At the r²SCAN level, Ba2Cu2PAs in P-6m2 (remark: doubtful: two programs disagree under PBEsol) shows a refractive index at 193 nm of 1.494.
At the r²SCAN level, NbW4Mo5 in P4/mmm shows a refractive index at 193 nm of 1.026.
At the DD-RSH-CAM level, Cs4Ge2Cl4IBr3 in Amm2 shows a refractive index at 193 nm of 1.708.
According to PBEsol, yttrium borate (YBO3) in R-3c has a refractive index at 193 nm of 2.736, an extinction coefficient κ (λ = 193 nm) of 0.355, a zero-frequency electronic refractive index (directional average) of 1.855 and an optical birefringence (extraordinary minus ordinary) of -0.092.
According to PBEsol, MgPd3Cu2 in P-3m1 (remark: doubtful: two programs disagree under PBEsol) has a refractive index at 193 nm of 1.044.
According to rev-vdW-DF2, Ta8SeS3 in I4mm (at 12 GPa) (remark: doubtful) has a refractive index at 193 nm of 1.972.
According to r²SCAN, TaCoSi in P-42m (remark: doubtful) has a refractive index at 193 nm of 1.644.
According to r²SCAN, Ag4CuAl5 in P4/mmm (remark: doubtful: two programs disagree under PBEsol) has a refractive index at 193 nm of 0.941.
According to PBEsol, Mg3Nb2O8 in C2/m has a refractive index at 193 nm of 2.303, an extinction coefficient κ (λ = 193 nm) of 0.983 and a zero-frequency electronic refractive index (directional average) of 1.911.
At the PBEsol level, Ir4As4TeS3 in R3 shows a refractive index at 193 nm of 1.948, an extinction coefficient κ (λ = 193 nm) of 2.498 and a zero-frequency electronic refractive index (directional average) of 4.102.
At the r²SCAN level, CsIBr6 in R-3 (remark: doubtful: two programs disagree under PBEsol) shows a refractive index at 193 nm of 1.594 and an extinction coefficient κ (λ = 193 nm) of 0.007.
At the PBEsol level, SrPd3Au2 in P6/mmm (remark: doubtful: two programs disagree under PBEsol) shows a refractive index at 193 nm of 1.160.
According to PBEsol, Cs4Sn2Cl4IBr3 in Amm2 (remark: doubtful) has a refractive index at 193 nm of 1.786 and an extinction coefficient κ (λ = 193 nm) of 0.820.
At the PBEsol level, ScAuGa in P-6m2 (remark: doubtful: two programs disagree under PBEsol) shows a refractive index at 193 nm of 1.282.
According to r²SCAN, SnCdSSe in P2/m (ε_biax = -2.4% in the (001) plane, all other strains zero) has a refractive index at 193 nm of 1.098 and an extinction coefficient κ (λ = 193 nm) of 1.998.
According to r²SCAN, Pb2AlTaO6 in Fm-3m (remark: doubtful: two programs disagree under PBEsol) has a refractive index at 193 nm of 2.213.
At the rev-vdW-DF2 level, Sb4S2Se3Te in Pm (remark: doubtful) shows a refractive index at 193 nm of 1.079.
At the PBEsol level, CaZn2As2 in P4/nmm (remark: doubtful: two programs disagree under PBEsol) shows a refractive index at 193 nm of 1.214.
At the PBEsol level, Ti4Rh4Bi3As in P-43m (remark: doubtful: two programs disagree under PBEsol) shows a refractive index at 193 nm of 1.349.
According to PBEsol, CsK2TlCl4 in P2/m has a refractive index at 193 nm of 1.608, an extinction coefficient κ (λ = 193 nm) of 0.725 and a zero-frequency electronic refractive index (directional average) of 1.686.
According to r²SCAN, ZrIr in Pmma has a refractive index at 193 nm of 1.731 and an extinction coefficient κ (λ = 193 nm) of 2.764.
At the HSE03 level, Ba2GeS3 in C2/c (remark: doubtful) shows a refractive index at 193 nm of 1.759.
According to PBEsol, BaCaMo2O8 in I-4 has a refractive index at 193 nm of 2.219, an extinction coefficient κ (λ = 193 nm) of 0.833, a zero-frequency electronic refractive index (directional average) of 1.966 and an optical birefringence (extraordinary minus ordinary) of 0.000.
At the r²SCAN level, CaRhO in P42/mmc shows a refractive index at 193 nm of 1.778 and an extinction coefficient κ (λ = 193 nm) of 1.002.
According to PBEsol, Pd6Cu2B in Fm-3m (remark: doubtful: two programs disagree under PBEsol) has a refractive index at 193 nm of 1.539.
At the r2SCAN+D3(BJ) level, gold(III) fluoride (AuF3) in C2/m (cell parameters taken from CuF3) (remark: doubtful: a missing or small moment may come from starting with too little spin, or none) shows a refractive index at 193 nm of 1.034 and an extinction coefficient κ (λ = 193 nm) of 0.805.
According to PBEsol, CaPO3 in R-3 has a refractive index at 193 nm of 2.278, an extinction coefficient κ (λ = 193 nm) of 0.606, a zero-frequency electronic refractive index (directional average) of 2.389 and an optical birefringence (extraordinary minus ordinary) of -0.069.
According to PBEsol, ZrAg5 in P4/mmm (remark: doubtful: two programs disagree under PBEsol) has a refractive index at 193 nm of 0.982.
At the PBEsol level, SrPd3Cu2 in P6/mmm (remark: doubtful: two programs disagree under PBEsol) shows a refractive index at 193 nm of 1.035.
According to PBEsol, In3Ga5N5As3 in Pmm2 (remark: doubtful) has a refractive index at 193 nm of 1.845.
At the HSE06 level, calcite-type AlBO3 in R-3c (remark: doubtful: two programs disagree under PBEsol) shows a refractive index at 193 nm of 1.798 and an extinction coefficient κ (λ = 193 nm) of 0.000.
At the r²SCAN level, Ga3Al3N4As2 in P3m1 (cell parameters taken from Ga3Al3N4P2) shows a refractive index at 193 nm of 2.411 and an extinction coefficient κ (λ = 193 nm) of 2.126.